Simulation summary

formula & case & theory & remark & result \\
\hline
reaction Si$_{3}$H$_{8}$* → SiH$_{3}$SiHSiH$_{3}$* + H* on Ni-terminated δ-Ni$_{2}$Si(100) (axes b < a < c) precovered with 2.9 CH$_{2}$CHCH$_{2}$ per nm² & 1.05 nm² surface supercell & r²SCAN+rVV10//rev-vdW-DF2 & the same calculation in rev-vdW-DF2 missed its lab check on clean surfaces' barriers; the layer rearranges into a higher form than its reference, and a lower one may exist; an adsorbate has partly split; it may split as it lands & activation energy (E$_{a}$) relative to the adsorbed reactant state 0.19 eV \\
CH$_{3}$F(ads) → CH$_{3}$(ads) + F(ads) on HfN(100) with mixed Hf/N termination & - & rev-vdW-DF2 & this method missed its lab check; a structure isn't fully relaxed & activation energy (E$_{a}$) relative to the adsorbed reactant state 0.33 eV; transition-state energy relative to the gas-phase reactant -0.14 eV \\
H$_{2}$O$_{2}$* → 2 OH* on CO-precovered Rh(111) (9.9 CO/nm²) & 1.01 nm² surface supercell & rev-vdW-DF2 & this method missed its lab check on clean surfaces' barriers & activation energy (E$_{a}$) relative to the adsorbed reactant state 0.15 eV; transition-state energy relative to the separately adsorbed products 2.31 eV \\
H loss from adsorbed (CH3)2NNH2 to give CH3N(CH2)NH2* and H* on Ir(111) after preadsorption of 1.9 C5H5 per nm² & periodic surface cell of 1.61 square nanometres & RPBE//rev-vdW-DF2 & the layer has a lower arrangement that the search missed & activation energy (E$_{a}$) relative to the adsorbed reactant state 0.87 eV \\
SiH$_{3}$Cl(ads) → SiH$_{2}$Cl(ads) + H(ads) on Ti$_{5}$Si$_{3}$(0001) with mixed Si/Ti termination & - & RPBE//rev-vdW-DF2 & the program warned about an electronic state; the saddle has no imaginary mode on a rigid slab; the barrier may be too low, as DFT didn't follow the whole path; it probably has a faster way to split & activation energy (E$_{a}$) relative to the adsorbed reactant state 0.37 eV \\
reaction Ni(CH3CH(CH2)CH3)Cl* → NiCl* + CH3CH(CH2)CH3* on Al-terminated NiAl(100) & - & optB88-vdW//rev-vdW-DF2 & the same calculation in rev-vdW-DF2 missed its lab check; the saddle has no imaginary mode on a rigid slab & activation energy (E$_{a}$) relative to the adsorbed reactant state 0.44 eV \\
*Mo(HBr)NBr$_{2}$ → *MoNBr$_{2}$ + *HBr on β-Mo$_{2}$N(001) (Mo/N-terminated) & - & rev-vdW-DF2 & this method missed its lab check; a bond is so stretched that an adsorbate may be little more than its pieces; the saddle has no imaginary mode on a rigid slab & activation energy (E$_{a}$) relative to the adsorbed reactant state 0.01 eV \\
reaction Ti(N(CH3)2)3(Cp)* → Ti(CH3NCH2)(N(CH3)2)2(Cp)* + H* on Si-terminated C54-TiSi2(111) precovered with 8.8 Cl per nm² & 1.82 nm² surface supercell & optB88-vdW//rev-vdW-DF2 & the same calculation in rev-vdW-DF2 missed its lab check on clean surfaces' barriers; the surface itself rearranges; the layer rearranges into a lower form than its reference; an adsorbed state may be short-lived; counts from the reactant's rearranged layer; may include a further rebuilding of the surface; only an estimate, as no saddle converged & activation energy (E$_{a}$) relative to the adsorbed reactant state 0.36 eV \\